First-principles data

- SiSe₂ in P3̄m1: PBEsol+D3 energy difference ΔE with respect to the Ibam phase -1.49 meV per atom
- CdI2-type SiS₂: PBE+D3(BJ) energy difference ΔE with respect to the Ibam phase 24.97 meV per atom
- high-temperature clinoenstatite (MgSiO₃): LAK (remark: doubtful: it includes the strain energy of another functional's geometry) energy difference ΔE with respect to the Ibam phase -48.70 meV per atom